Calculated properties

compound; symmetry; case; functional; remark; result
Cr2Pt6B; Fm-3m; -; MS-PBEl; doubtful; electronic DOS in a window of about ±0.2 eV centered on the Fermi energy 0.779 states/eV per atom
Zn3AuCa; I4mm; (100)-oriented surface, 6.1 Å film; DFT-HSE06; doubtful; electronic DOS in a window of about ±0.2 eV centered on the Fermi energy 0.354 states/eV per atom
Ni4IrSc5; P4/mmm; -; vdW-DF3-opt2; -; electronic DOS in a window of about ±0.2 eV centered on the Fermi energy 0.614 states/eV per atom
NiRuGeSi; P21; (100)-oriented surface, 4.6 Å film; DFT-r2SCAN; -; electronic DOS in a window of about ±0.2 eV centered on the Fermi energy 0.574 states/eV per atom
In2PdPtBa; P4/nmm; -; DFT-HSE06; doubtful; electronic DOS in a window of about ±0.2 eV centered on the Fermi energy 0.547 states/eV per atom
SnCo4Sc5; P4/mmm; (110)-oriented surface, 4.3 Å film; DFT-PBEsol; -; "electronic DOS in a window of about ±0.2 eV centered on the Fermi energy 1.027 states/eV per atom; DOS spin polarization near EF -15.58 %"
VMgN2; R-3m; (10-10)-oriented surface, 5.8 Å film; DFT-HSE06; -; "electronic DOS in a window of about ±0.2 eV centered on the Fermi energy 0.092 states/eV per atom; DOS spin polarization near EF 99.75 %; max. atomic spin moment ms 1.659 Bohr magnetons"
USi; Pnma; (010)-oriented surface, 5.2 Å film; BEEF-vdW; -; "electronic DOS in a window of about ±0.2 eV centered on the Fermi energy 1.714 states/eV per atom; DOS spin polarization near EF 45.64 %; max. atomic spin moment ms 1.921 Bohr magnetons"